First-principles data

Si1 Ta1 W1 (space group Pnma) / r2SCAN / heat of formation -0.4 eV per atom
CaRuIrP2 (space group P3221), 193Ir Mössbauer spectrum / r2SCAN / Ir isomer shift relative to Ir metal 0.38 mm/s
NiTeSe2 (space group R-3m) / r2SCAN / CIE 1976 lightness 81 / CIE a* -1 / CIELAB b* 6 / metric chroma C*ab 6
Ga1 Se2 Te1 Y4 (space group P2/m) / r2SCAN+rVV10 / plasma frequency ωp 3.53 eV / Fermi-surface rms average of vF 5.50 ×10⁵ m/s / ρλ 23.3 ×10⁻¹⁶ Ω m² / smallest principal plasma frequency 3.07 eV / plasma frequency along the direction where it is highest 3.82 eV / ρ0λ along the best axis 18.9 ×10⁻¹⁶ Ω m²
Fe3 Mn1 Ni2 O24 P6 (space group R3) / r2SCAN+U / modulus of rigidity (G) 56.9 GPa / E 150 GPa / Poisson's ratio σ 0.31 / crystal density 3.57 g/cc / bulk modulus 133 GPa / universal anisotropy 0.16
B5 O10 Tb1 Zn1 (space group P21/c) / r2SCAN / ΔE(VB1–VB2) 0.00 eV
Cs2 I6 Po1 (space group Fm-3m) / HSE06 / calculated bandgap energy 2.2 eV
Ga2 Mg1 Sc4 Zn1 (space group R-3m) / r2SCAN / CIE 1976 lightness 79 / CIE a* 1 / CIELAB b* 0.00 / metric chroma C*ab 2
Ge1 Mn2 Pt1 (space group P4/mmm) / r2SCAN / heat of formation -0.4 eV per atom
Pt3InB (space group R-3m) / r2SCAN / average net Bader charge per Pt atom -0.49 e / average net Bader charge per In atom 0.97 e / average net Bader charge per B atom 0.50 e
Br5 Cl1 Pd2 (space group Amm2) / HSE06 / calculated bandgap Eg for a single spin orientation 1.87 eV
C6 Mn2 N6 Ru1 (space group P-31m) / r2SCAN / average electron effective mass 1.20 m_0
Hg1 O8 Rb1 Ru2 (space group C2/m) / r2SCAN / hole effective mass mh* at 10° from [100] 2.7 m_0 / hole effective mass mh* at 10° from the (001) normal 6.3 m_0 / hole effective mass along b 6.4 m_0
Na2 Pa1 Pu1 Se4 (space group P2/m) / r2SCAN+rVV10 / 6d-projected electron count per Pa site in the occupied bands 2.4 / 5f-projected electron count per Pa site in the occupied bands 1.9 / DOS-weighted average of E − EF over occupied Pa 5f states -1.07 eV / 6d-projected electron count per Pu site in the occupied bands 2.0 / 5f-projected electron count per Pu site in the occupied bands 5.5 / DOS-weighted average of E − EF over occupied Pu 5f states -0.97 eV
Cu3 Sc1 Te3 (space group R-3) / HSE06 / calculated bandgap energy 1.1 eV
Ag1 O3 V1 (space group Cmcm) / r2SCAN shifted to the HSE06 gap / long-wavelength refractive index 2.09 / electronic contribution to the dielectric constant 4.36 / real refractive index (589 nm) 2.21 / static electronic birefringence 0.137 / birefringence Δn at 589 nm 0.119 / direct absorption onset at α = 1 μm⁻¹ 2.82 eV